| formula | space group | functional | result |
|---|---|---|---|
| In5NP4 | I-4, #82 | MGGAC | hole mass (harmonic mean over directions) 0.228 m_e |
| Mo2CaSrO8 | I-4, #82 | SG4 | hole mass (harmonic mean over directions) 2.319 m_e; highest zone-centre vibration of the computed cell 881.9 cm⁻¹ |
| Al3AsSb2 | I-4m2, #119 | TPSS | hole mass (harmonic mean over directions) 0.203 m_e |
| CdPtNbLi | F-43m, #216 | DFT (LDA) | hole mass (harmonic mean over directions) 0.234 m_e; shear modulus (Hill average) 74.99 GPa; Young's modulus (Hill average) 196.9 GPa; elastic constant C11 231.6 GPa; elastic constant C12 147.5 GPa |